When a randomly substituted solid solution of ZnSn(Sb1−xAsx)2 (x = 0.375) (space group I-42d) is calculated with r²SCAN+rVV10, the energy of mixing is 19.0 meV per atom, the mixing enthalpy interaction parameter is 0.162 eV per shared site, the density ρ is 5.68 g/cm³ and the deviation from Vegard's law, (V − V_Vegard)/V_Vegard is 0.1 %.
When the (0 0 1) surface plane of Ba3CO3Cl4 (space group Pnma) (top layer Cl, then Ba) is calculated with r2SCAN, the outward displacement of the outermost Cl atoms relative to the slab centre is -0.19 angstrom.
We ran DD-RSH-CAM on the point defect P_{Se} in Ga7Se10 (space group R32) (site 18f at 0.03 0.47 0.39) (remark: further charges may be stable) and found that its (+/-) charge transition level above the VBM is 0.80 eV and its (+/-) charge transition level below the CBM is 2.20 eV.
When the point defect F_{Se} in K4GeSe4 (space group P-43n) (site 24i at 0.1 0.35 0.61, in the growth that favours it most) is calculated with r²SCAN+rVV10 with HSE06 band edges (remark: further charges may be stable), the formation energy ΔEf with the Fermi level at the center of the bandgap is 1.30 eV.